First-principles data

[ωB97X-D3(BJ)] gas-phase ligand exchange Pt(CH3)3Cp + Al(CH3)3 → Pt(CH3)4 + Al(CH3)2Cp: activation entropy ΔS‡ at 298 K and 1 bar for the singlet pathway from isolated reactants = -211.8 J/(mol K), ΔZPE‡ (singlet, relative to separated reactants) = 8.6 kJ mol⁻¹
[rev-vdW-DF2] bilayer of PtSSe (Se-Pt-S from the bottom) on H-MoTe2 sliding from AbA BaC to AbA CbA stacking, site letters run upward, cations lowercase and anions uppercase, layers constrained to equal in-plane lattice constants (remark: not checked against measurements; sensitive to the choice of valence shells): interlayer E_b (AbA BaC) = 21.09 meV/Å^2, sliding energy barrier from AbA BaC stacking = 29.79 meV per unit cell, interlayer sliding barrier per unit area starting from the AbA BaC configuration = 2.695 meV/Å^2, sliding barrier (out of AbA CbA stacking) = 8.31 meV per unit cell, peak interfacial shear stress for layers sliding out of the AbA BaC configuration = 537 MPa
[DFT-PBEsol] Ru (space group P63/mmc), randomly placed As atoms on Ru sites, 12.0 per 100 lattice sites: atomic RMSD from ideal lattice sites = 0.11 Å, largest eigenvalue of the strain tensor relative to the volume-matched perfect crystal, in any cell, accurate to within 2 points = 0.6 %
[r2SCAN with semicore states] amorphous indium zinc oxide with an atomic In:Zn ratio of 5:1, O atom (bonded to 4 In at 2.13 to 2.26 Å), defect-free, melt-quenched sample 3 (remark: such values missed their lab check; a learned potential made the glass): nuclear quadrupole coupling constant C_Q of ¹⁷O = 2.52 MHz
[binary-encounter-Bethe (BEB) theory on G0W0 levels//ωB97X-D3(BJ)] gaseous YCl3(NH3), name: amminetrichloroyttrium (remark: not checked against measurements): peak electron-impact TICS = 18.0 Å², electron energy at which the ionization cross section peaks = 68 eV
[DFT-PBEsol] Zr_Mg + V_Mg co-doped rocksalt MgO (2 and 2 per 16 f.u.), lowest-energy config. found, stress = 0, SG C2/m, pseudocubic a ≤ b ≤ c (remark: the same calculation in r2SCAN+rVV10 missed its lab check): soft-mode wavenumber along a = 367 cm^-1, soft-mode frequency along the b axis = 229 cm^-1, soft-mode frequency ω_s in the c direction = 229 cm^-1, Δε_soft/ε_ion along a = 0.15, soft-mode dielectric strength normalised to the sum over all polar phonons (E ∥ b) = 0.23, Δε_soft/ε_ion along c = 0.23
[PBEsol ΔSCF on r2SCAN+rVV10 geometries] fluorinated monoclinic HfO2(001), with 7.6 bridging F per nm², Si atom (bonded to 3 H and Si; 2.1 Å above the adsorbate-free surface's top heavy atom) of intact adsorbed Si2H6, coverage 0.95 per nm² (remark: its lab check passed, but had no case like this; one of several forms of this termination; the surface is metastable, as it has a lower form): Si 2p3/2 core-level binding energy (CLBE, from the surface's pre-adsorption vacuum level, aligned to one measured peak) = 106.24 eV
[TASK on r2SCAN+rVV10 geometries] 2H-MoS2 (P63/mmc) with Sb on 2.08% of the S sites (7.7×10²⁰ cm⁻³), bulk layered crystal, periodic array of neutral dopants, at the undoped r2SCAN+rVV10 lattice, no spin-orbit coupling (remark: the same calculation in HSE06 missed its lab check; the band edge that is followed isn't the host's outermost in this method): theoretical energy gap change due to doping, between the band edges of host character = -0.092 eV